LiScCoH5 (P4/nmm), under biaxial strain of +3% in the (001) plane, other dimensions fixed by PET-OMat-S (machine-learned potential) -> lowest zone-center optical phonon frequency (negative if imaginary) 69.29 1/cm
MoCu (P4/nmm), on the lattice of TiCu by PET-OMat-S (machine-learned potential) -> lowest zone-center optical phonon frequency (negative if imaginary) -107.2 1/cm
W2SeTe3 (P3m1), (0001) in-plane biaxial strain of -0.8% by PBE+D3(BJ) -> lowest zone-center optical phonon frequency (negative if imaginary) 28.70 1/cm
hexagonal close-packed silver, (0001) in-plane biaxial strain of -1% by EAM (force field) -> lowest zone-center optical phonon frequency (negative if imaginary) 64.90 1/cm
InScNAs (P3m1) by DFT-PBE -> lowest zone-center optical phonon frequency (negative if imaginary) 83.05 1/cm
Ga6P4SbAs (Cm), in the In6P4SbAs lattice by PET-OMAD-S+D3(BJ) (machine-learned potential) -> lowest zone-center optical phonon frequency (negative if imaginary) 71.98 1/cm
CuAu-ordered InGaP2 (P-4m2) by DFT-PBE -> lowest zone-center optical phonon frequency (negative if imaginary) 79.85 1/cm
hexagonal diamond silicon, (10-10) in-plane biaxial strain of +1% by DFT-PBE -> lowest zone-center optical phonon frequency (negative if imaginary) 106.0 1/cm
W3MoSe4Te4 (Pmm2) by PET-MAD-S 1.6+D3(BJ) (machine-learned potential) -> lowest zone-center optical phonon frequency (negative if imaginary) 13.27 1/cm
GeSiO4 (Cmmm) by SevenNet-l3i5+D3(BJ) (machine-learned potential) -> lowest zone-center optical phonon frequency (negative if imaginary) 182.9 1/cm
ZrSiC2 (P3m1) by MACE-MPA-0 (machine-learned potential) -> lowest zone-center optical phonon frequency (negative if imaginary) -63.52 1/cm
germanium (Ge) (Cmcm) by CHGNet 0.3.0 (machine-learned potential) -> lowest zone-center optical phonon frequency (negative if imaginary) 17.50 1/cm
HgZnTe2 (P-4m2), -2.25% strain applied along the [110] axis by PBE+D4 -> lowest zone-center optical phonon frequency (negative if imaginary) -102.0 1/cm
Mg4Sn3SiAs8 (P3m1) by PET-OMat-S (machine-learned potential) -> lowest zone-center optical phonon frequency (negative if imaginary) 17.27 1/cm
BaPtCd (P-6m2) by DFT-PBE -> lowest zone-center optical phonon frequency (negative if imaginary) 44.53 1/cm
Al4AsPSb2 (Pm) by DFT-PBE -> lowest zone-center optical phonon frequency (negative if imaginary) 60.46 1/cm
molybdenum dioxide (MoO2), nanosheet by DFT-PBE -> lowest zone-center optical phonon frequency (negative if imaginary) 455.0 1/cm
Pb2TiHfO6 (P4/mmm) by MACE-MPA-0 (machine-learned potential) -> lowest zone-center optical phonon frequency (negative if imaginary) -200.5 1/cm
ZrS3 (P21/m), +2% biaxial strain in the (001) plane by MACE-MPA-0+D3(BJ) (machine-learned potential) -> lowest zone-center optical phonon frequency (negative if imaginary) 58.34 1/cm
SrPbRu2O6 (P4/mmm) by SevenNet-0 (machine-learned potential) -> lowest zone-center optical phonon frequency (negative if imaginary) -120.0 1/cm
ceria (CeO2) (Fm-3m) by PET-OMat-S (machine-learned potential) -> lowest zone-center optical phonon frequency (negative if imaginary) 261.7 1/cm
HZO (HfZrO4) (P-4m2), 4 GPa by PET-OMat-S (machine-learned potential) -> lowest zone-center optical phonon frequency (negative if imaginary) 94.66 1/cm
PdAg3 (I4/mmm) by DFT-PBE -> lowest zone-center optical phonon frequency (negative if imaginary) 113.5 1/cm
InGaSb2 (P3m1) by DFT-PBEsol -> lowest zone-center optical phonon frequency (negative if imaginary) 30.77 1/cm